First-principles data

compound & symmetry & method & remark & result \\
\hline
Be15Al4O21 & P31m & G0W0 with the Bethe-Salpeter equation (from r²SCAN) & - & calculated G0W0+BSE optical gap 8.25 eV; calculated E$_{b}$ of the optical-gap exciton 0.79 eV \\
SrCaSi2F12 & P2 & G0W0 with the Bethe-Salpeter equation (from r²SCAN) & - & calculated G0W0+BSE optical gap 11.43 eV; lowest G₀W₀-BSE excitation energy at Q = 0 11.43 eV; calculated E$_{b}$ of the optical-gap exciton 1.28 eV \\
LiMg6GaO8 & P4/mmm & G0W0 with the Bethe-Salpeter equation (from r²SCAN) & - & calculated G0W0+BSE optical gap 5.39 eV; calculated E$_{b}$ of the optical-gap exciton 0.42 eV \\
cristobalite-type BO$_{4}$P & I-4, No. 82 & G0W0 with the Bethe-Salpeter equation (from r²SCAN) & estimated for the indirect exciton, with the direct one at 10.38 eV & calculated G0W0+BSE optical gap 10.15 eV \\